Compound & Theory & Electron barrier from the first layer into the second [eV] & Hole barrier from the first layer into the second [eV] & Calculated first layer's gap [eV] & Calculated second layer's gap [eV] \\
\hline
Al$_{0.625}$Ga$_{0.375}$P$_{0.625}$Sb$_{0.375}$/Al$_{0.75}$Ga$_{0.25}$As$_{0.625}$P$_{0.375}$ heterojunction, pseudomorphic on GaAs(001) & HSE06 with spin–orbit coupling & -0.093 & 0.531 & 1.472 & 1.910 \\